First-principles data

r²SCAN+rVV10 predicts that TaVTi₂Se₈ (tantalum vanadium titanium selenide) (space group P1̄) (using the TaVSn₂Se₈ cell parameters) has an average nearest-neighbour interatomic distance of 2.584 angstrom and an average distance from the Ti site to its 6 nearest neighbors of 2.603 angstrom. r²SCAN gives ordered Na₀.₅Li₀.₅CaI₃ (space group R3) an electron effective mass m* of 0.87 m_0.